First-principles data

Within ωB97M-V//ωB97X-D3(BJ), cleavage of the Co(CO)–SiCl3 bond in gas-phase Co(SiCl3)(CO) (remark: not checked against measurements; spin-contaminated) is found to have a bond dissociation energy at 0 K of 3.12 eV.
Within B2GP-PLYP-D3(BJ)//ωB97X-D3(BJ), the gas-phase dissociation HfCpCl2 → HfCl2 + Cp (remark: not checked against measurements; spin-contaminated) is found to have a bond dissociation energy at 0 K of 4.80 eV.
the InCl2(NH3) + Cl channel of gas-phase InCl3(NH3) dissociation was studied in ωB97M-V//ωB97X-D3(BJ) (remark: not checked against measurements), where its bond dissociation energy at 0 K equals 4.03 eV.
Within ωB97M-V//ωB97X-D3(BJ), bond scission in a free Sn(O2CH) molecule yielding Sn and O2CH (remark: not checked against measurements; an atom's spin-orbit lowering may be too small) is found to have a bond dissociation energy at 0 K of 4.15 eV.
Within PBE0-D3(BJ)//ωB97X-D3(BJ), the gas-phase dissociation nHexNH2 → CH3CH2CH2CH2CH2CH2NH + H (parent molecule: hexylamine) (remark: not checked against measurements) is found to have a bond dissociation energy at 0 K of 4.07 eV.
Within ωB97M-V//ωB97X-D3(BJ), the WOCl + Cl channel of gas-phase WOCl2 dissociation (remark: not checked against measurements; a ground state's spin is unsure) is found to have a bond dissociation energy at 0 K of 4.68 eV.
the gas-phase dissociation i-C3F7OCH3 → CH3OC(CF3)2 + F (parent molecule: heptafluoroisopropyl methyl ether) was studied in PBE0-D3(BJ)//ωB97X-D3(BJ) (remark: not checked against measurements), where its bond dissociation energy at 0 K equals 4.53 eV.
Within PBE0-D3(BJ)//ωB97X-D3(BJ), the gas-phase dissociation nacnac → CH3NCCHC(CH3)NCH3 + CH3 (parent molecule: the neutral radical of the N,N'-dimethyl-2,4-pentanediiminato ligand) (remark: not checked against measurements) is found to have a bond dissociation energy at 0 K of 1.79 eV.
Within B2GP-PLYP-D3(BJ)//ωB97X-D3(BJ), the gas-phase dissociation In(C5Me5)Me2 → In(C5Me5)Me + CH3 (remark: not checked against measurements) is found to have a bond dissociation energy at 0 K of 2.36 eV.
Within B2GP-PLYP-D3(BJ)//ωB97X-D3(BJ), the gas-phase dissociation nPrCOOH → nPr + HOCO (parent molecule: butyric acid) (remark: not checked against measurements) is found to have a bond dissociation energy at 0 K of 3.92 eV.
Within ωB97M-V//ωB97X-D3(BJ), the gas-phase dissociation Al(MeCp)Me → AlMe + MeCp (remark: not checked against measurements) is found to have a bond dissociation energy at 0 K of 1.84 eV.
Within r2SCAN-D4//ωB97X-D3(BJ), the gas-phase dissociation GeMeCl → GeMe + Cl (remark: not checked against measurements) is found to have a bond dissociation energy at 0 K of 4.19 eV.